aqueous cleavage of the Si-Si bond of SiH(OSiH3)(SiH3)-SiH3 (a cluster model of silicon's native oxide) by F⁻, 3 further explicit waters, etchant at 1 mol/L, associative path; ωB97M-V/SMD//B3LYP-D4 (remark: this method missed its lab check; B3LYP-D4 and ωB97M-V disagree, so the saddle may be misplaced); gas-phase electronic part of the Gibbs energy barrier at 25 °C -72.7 kJ/mol; continuum solvation part of the Gibbs energy barrier at 25 °C 76.9 kJ/mol; zero-point part of the Gibbs energy barrier at 25 °C -1.6 kJ/mol; thermal enthalpy part of the Gibbs energy barrier at 25 °C -3.3 kJ/mol; entropic (-TΔS) part of the Gibbs energy barrier at 25 °C 64.3 kJ/mol
diamond cubic Si in No. 227, substitutional Ca (Ca_Si), in the growth that favours it most, with chemical potentials relative to the elements of -1.27 eV for Ca and 0 eV for Si; r2SCAN with HSE06 band edges (remark: not converged with the cell's size; not checked against measurements); formation energy with Fermi level at valence band top (charge +2) 3.81 eV; formation energy with Fermi level at valence band top (charge +1) 3.83 eV; formation energy with Fermi level at valence band top (charge 0) 4.36 eV; formation energy with Fermi level at valence band top (charge -1) 5.03 eV; formation energy with Fermi level at valence band top (charge -2) 6.09 eV; formation energy with Fermi level in mid gap 4.36 eV
non-crystalline Al2O3 carrying 7.2 OH per nm² of surface, surface Al atom (bonded to 4 O, and to Si of the adsorbate; 1.4 Å below the adsorbate-free surface's top heavy atom) beside reacted SiH2 (turned into H3OSi (with OH from the slab, on Al)), coverage 0.90 per nm²; PBEsol ΔSCF on r2SCAN+rVV10 geometries (remark: its lab check passed, but had no case like this; one small patch, and a learned potential made the glass; the surface is metastable, as it has a lower form; its calibration, in a metal, may not carry over; other products may be lower); core-level Al 2p3/2 binding energy (from the vacuum level of the adsorbate-free surface, calibrated to one measured line) 79.03 eV
ZnS in F-43m, intrinsic stacking fault on (111), under 2% compressive biaxial strain in the plane; HSE06 on r2SCAN geometries (remark: not checked against measurements); fault energy 2.2 mJ/m²
Cu in Fm-3m, cleavage through a sheet of Au on Cu sites in the (111) plane, 4.52 Au per nm² or 1 per 4 primitive cells of the plane, neutral cell, cut between atomic planes 2.06 Å apart; RPBE on rescaled r2SCAN geometries (remark: not checked against measurements); relaxed work of separation (both faces together) 1.885 J/m²
gas-phase dissociative electron attachment e⁻ + Ru(allyl)(CO)2 → Ru(allyl)(CO)⁻ + CO; r2SCAN-D4//ωB97X-D3(BJ) (remark: not checked against measurements; a ground state's spin is unsure); thermochemical threshold energy at 0 K 1.23 eV
R3m-structured InGaZnO4 with 7.7×10²⁰ Zr atoms per cubic centimeter in place of 6.25% of its In atoms, crystal with Ga and Zn in separate layers, periodic array of neutral dopants, at the undoped r2SCAN lattice, no spin-orbit coupling; TASK on r2SCAN geometries (remark: not checked against measurements); Fermi level above the conduction band edge (undoped host with as many electrons in jellium) 0.925 eV
vacant O site near the boundary between non-crystalline ZrO2 and non-crystalline Al2O3, 0.1 Å into the amorphous Al2O3 from interface 1, at a site bonded to 1 Al + 2 Zr; HSE (remark: one site in one model; the glass itself may hold the carrier; the defect moves or rebonds away from this site; a lower structure may be missing; this method missed its lab check; includes rebonding); vertical level above valence band of amorphous ZrO2 (charge +1 to +2) 3.19 eV; relaxation energy after the vertical transition (charge +1 to +2) 1.31 eV; mass-weighted displacement ΔQ between the charge states (+2/+1) 8.5 amu^½ Å
polar orthorhombic (Pca21) HfO2 with Sr on 6.25% of the cation sites and compensating vacancies on 3.12% of the O sites, with the dopants filling adjacent cation planes in turn, normal to the polar phase's b axis, stress-free, Hf30Sr2O62 cell, uniform polarization reversal through the tetragonal structure; GGA-PBEsol (remark: the same calculation in r2SCAN+rVV10 missed its lab check; the tetragonal structure is no minimum here, so the path may pass by others; real films switch at far lower fields); intrinsic coercive field from the path's steepest slope (forward) 17.1 MV/cm; intrinsic coercive field from the path's steepest slope (backward) 10.8 MV/cm
amorphous In-Ga-Zn oxide (In:Ga:Zn = 5:1:6), metal with a share of the trapped electrons at an O vacancy (charge 0); r2SCAN ΔSCF (remark: not checked against measurements; a learned potential made the glass; some sites may ionize in a larger cell; some sites include a lasting rearrangement of the glass); core-level Ga 2p binding-energy shift (relative to its element's mean in the defect-free film, mean over 6 sites where that is Ga) -0.51 eV; core-level Ga 2p binding-energy shift (relative to its element's mean in the defect-free film, lowest of 6 sites where that is Ga) -0.90 eV; core-level Ga 2p binding-energy shift (relative to its element's mean in the defect-free film, highest of 6 sites where that is Ga) -0.31 eV; scatter (1σ) of the core-level Ga 2p binding-energy shift (over 6 sites where that is Ga) 0.21 eV; core-level In 3d binding-energy shift (relative to its element's mean in the defect-free film, mean over 15 sites where that is In) -0.29 eV; core-level In 3d binding-energy shift (relative to its element's mean in the defect-free film, lowest of 15 sites where that is In) -0.73 eV
4H-SiC(000-1) with all other sites capped by H, reaction SiHCl(g) → SiHCl* (addition to dangling bonds; the Si atom bridges the two sites) at two neighbouring top atoms (bare C and bare C), 0.98 nm² cell; r2SCAN+rVV10 (remark: the saddle may be that of another motion); zero-point correction to the activation barrier (from the adsorbed state) 0.00 eV; zero-point correction to the transition-state energy (relative to the separated reactants) 0.10 eV
trimethylaluminium on clean Rh(111), coverage 1.01 per nm², intact; r2SCAN+rVV10 (remark: this method missed its lab check; counts from the monomer, though the vapour can be largely dimers); adsorption energy (negative if bound) -2.62 eV
aqueous-phase [Cu(CH3S)(H2O)2], T-shaped, singlet, ligand bound by 1 thiol S; ligand, in any protonation state: methanethiolate; ωB97M-V/SMD//B3LYP-D4 with 12 explicit outer waters; total intrinsic atomic orbital charge on the outer waters 0.05 e
Al-substituted polar orthorhombic ZrO2 with Al on 6.25% of cation sites and 1.56% of the O sites vacant to compensate it, (001) film at -2% biaxial strain, one quasi-random Zr30Al2O63 cell, single domain, axis 1 the long one and 3 along the polarization as counted from fluorite; DFT-LDA (remark: not checked against measurements; functionals disagree widely); piezoelectric constant d33,f of a clamped film (along its normal) -1.80 pm/V
gaseous RhS, name: rhodium monosulfide; ωB97M-V without VV10//ωB97X-D3(BJ); dipole moment 3.79 D
bare amorphous InGaZnO4, F atom (bonded to Si, and to Ga of the surface) of intact adsorbed SiF4, coverage 0.86 per nm²; PBEsol ΔSCF on r2SCAN+rVV10 geometries (remark: not checked against measurements; one small patch, and a learned potential made the glass); core-level F 1s binding-energy shift (relative to F bonded to Si in gaseous SiF4) -3.10 eV
model ruthenium native oxide, disordered RuO2 on Ru(0001), OH density 3.8 per nm², reaction SiMe3(NMe2) → SiC5H15N(H)* (in which the surface's O-H bond parts, with what it took from the surface in brackets; SiMe3(NMe2) = (dimethylamino)trimethylsilane), 1.57 nm² cell; r2SCAN+rVV10 (remark: not checked against measurements; one patch of a glass that a learned potential made); reaction energy (from the separated reactants to the adsorbed products) -1.49 eV
solid CCl3F3Si (SMILES FC(F)(F)[Si](Cl)(Cl)Cl), molecular crystal, space group C2/m, 2 formula units per primitive cell; rev-vdW-DF2 (remark: this method missed its lab check on differences between like compounds; probably too high, as the crystal has no thermal expansion or disorder); sublimation entropy at 298 K and 1 bar 166 J/(mol K)
O(2×1)/Mo(110) with threefold-hollow adsorption at θ_O = 0.5, surface Mo atom (bonded to O, H and 10 Mo; 1.2 Å below the adsorbate-free surface's top heavy atom; one of 5 alike) beside reacted trisilylamine (split into H6NSi3 (on Mo and O) and 3 × H (on Mo)), coverage 0.89 per nm²; r2SCAN on r2SCAN+rVV10 geometries (remark: other products may be lower); Bader charge of Mo (ground state) 0.48 e; Bader charge of Mo (with the core hole, counting its charge) 0.03 e; range of the initial-state Mo 3d5/2 shifts over the like atoms (highest less lowest) 0.23 eV
Pb2ZrTiO6 in No. 160, Ta interstitial defect (Ta_i); HSE (remark: a lower state may be missing; the guest may have taken a host atom's site; an unsure finite-size correction; this method missed its lab check on levels); emission width at 300 K (hole capture at charge +4) 0.49 eV
single gas-phase pair of neutral Ne and V atoms, lowest electronic state found, head-on collision, by centre-of-mass energy; scalar-relativistic Hartree-Fock (remark: not checked against measurements); distance of closest approach (at 1 eV) 2.005 Å; distance of closest approach (at 3 eV) 1.653 Å; distance of closest approach (at 10 eV) 1.373 Å; distance of closest approach (at 30 eV) 1.122 Å; distance of closest approach (at 100 eV) 0.817 Å; distance of closest approach (at 300 eV) 0.589 Å
amorphous In-Ga oxide (In:Ga = 1:1), O atom (bonded to 3 Ga; 3.28 Å from the defect) at interstitial H (charge -1; as a hydroxyl; nearest metals In at 2.4 Å, Ga at 2.5 Å, In at 2.5 Å, In at 2.7 Å and Ga at 3.0 Å); r²SCAN (remark: such values missed their lab check; a learned potential made the glass; metals trap two of the electrons, and in HSE06 such forms are almost never as stable as charge +1; includes a lasting rearrangement of the glass); quadrupole coupling C_Q of ¹⁷O 5.44 MHz; field-gradient asymmetry η 0.12
gas-phase Br-loss channel [CHBrI]⁺ → [CHI]⁺ + Br; ωB97M-V//ωB97X-D3(BJ) (remark: not checked against measurements); dissociation energy at 0 K 3.70 eV
skutterudite NiSb3; r²SCAN; lattice constant a 9.187 Å